First-principles data

| formula | space group | system | functional | result |
|---|---|---|---|---|
| GeMg₂Ru₂ | No. 127 | wavelength: 633, thickness: 10 | PBEsol | minimum ħω_p over polarizations 2.87 eV; middle principal plasma frequency normalised by the highest 0.76; reflectivity at 633 nm 59 %; plasmonic quality factor −ε1/ε2 at 633 nm 0.00; lightness L* 76; CIELAB red–green component 7 |
| rutile tantalum dioxide | No. 136 | - | r2SCAN+rVV10 | minimum ħω_p over polarizations 3.01 eV; solar absorptivity of a planar surface 53 %; plasmonic quality factor −ε1/ε2 at 633 nm 1.09; reflectivity at 633 nm 36 %; T_vis (daylight, 10 nm thick film) 88 %; reflectance contrast between polarisations at 633 nm 81 points |
| NaCu4S4 | P-3m1 | - | r²SCAN | minimum ħω_p over polarizations 0.28 eV; solar absorptivity of a planar surface 67 %; middle principal plasma frequency normalised by the highest 1 |
| GeLi₂Pd | No. 216 | wavelength: 633, thickness: 10 | PBEsol | minimum ħω_p over polarizations 7.36 eV; middle principal plasma frequency normalised by the highest 1; width of the transparency window above the lowest plasmon 0.00 eV; reflectivity at 633 nm 90 %; plasmonic quality factor −ε1/ε2 at 633 nm 5.12; lightness L* 91 |
| Cu₂Pt₄Rh₃ | No. 164 | wavelength: 633, thickness: 10 | PBEsol | minimum ħω_p over polarizations 4.13 eV; reflectivity at 633 nm 76 %; plasmonic quality factor −ε1/ε2 at 633 nm 0.95; lightness L* 89; CIELAB red–green component 0.00; b* value 2 |
| Dy₅S₆ | No. 12 | - | r²SCAN | minimum ħω_p over polarizations 4.05 eV; solar absorptivity of a planar surface 46 %; T_vis (daylight, 200 nm thick film) 7 %; middle principal plasma frequency normalised by the highest 0.88 |
| LiCaCd | Imm2 | wavelength: 670, thickness: 10 | PBEsol | minimum ħω_p over polarizations 3.70 eV; middle principal plasma frequency normalised by the highest 0.95; reflectivity at 670 nm 81 %; plasmonic quality factor −ε1/ε2 at 670 nm 2.09; lightness L* 90; CIELAB red–green component -1 |
| BaBiI | P4/nmm | - | r²SCAN | minimum ħω_p over polarizations 0.15 eV; solar absorptivity of a planar surface 45 %; plasmonic quality factor −ε1/ε2 at 633 nm 0.00; reflectivity at 633 nm 64 %; T_vis (daylight, 10 nm thick film) 85 % |
| Li2MgPb3 | Cmmm | - | r²SCAN | minimum ħω_p over polarizations 8.18 eV; solar absorptivity of a planar surface 10 %; plasmonic quality factor −ε1/ε2 at 633 nm 6.65; reflectivity at 633 nm 94 %; T_vis (daylight, 10 nm thick film) 46 %; reflectance contrast between polarisations at 633 nm 2 points |
| AuCd₂Pd | No. 225 | wavelength: 633, thickness: 10 | PBEsol | minimum ħω_p over polarizations 8.35 eV; middle principal plasma frequency normalised by the highest 1; reflectivity at 633 nm 84 %; plasmonic quality factor −ε1/ε2 at 633 nm 3.20; lightness L* 82; CIELAB red–green component 10 |
| CdGaLi | No. 62 | wavelength: 350, thickness: 10 | PBEsol | minimum ħω_p over polarizations 2.52 eV; middle principal plasma frequency normalised by the highest 0.87; reflectivity at 350 nm 79 %; plasmonic quality factor −ε1/ε2 at 350 nm 1.89; lightness L* 89; CIELAB red–green component 0.00 |
| Na7InS3 | P-3m1 | - | r2SCAN+rVV10 | minimum ħω_p over polarizations 0.00 eV; solar absorptivity of a planar surface 73 %; plasmonic quality factor −ε1/ε2 at 633 nm 0.00; reflectivity at 633 nm 34 %; T_vis (daylight, 10 nm thick film) 76 %; reflectance contrast between polarisations at 633 nm 14 points |